Computed values

| Formula | Symmetry | Functional | Linear dichroism in Li K-edge XAS [Mb] | Energy of the first Li K-edge peak below the conduction band minimum (BSE) [eV] |
|---|---|---|---|---|
| LiBe2H3I2 | P321, no. 150 | BSE on r2SCAN | 11.710 | 0.8 |
| LiOH | P4/nmm, no. 129 | BSE on r2SCAN | 5.76 | 1.0 |
| Rb2LiAlH6 | P-3m1, no. 164 | BSE on r2SCAN | 4.1 | 0.1 |